DFT results

Te diffusion in bulk fcc Ag was studied in DFT (r2SCAN) (remark: this method missed its lab check), where its energy of the substitutional Te above the most stable state of Te there equals 0.00 eV and its energy of the pair of substitutional Te and a vacancy on Ag sites above the most stable state of Te there equals 0.53 eV.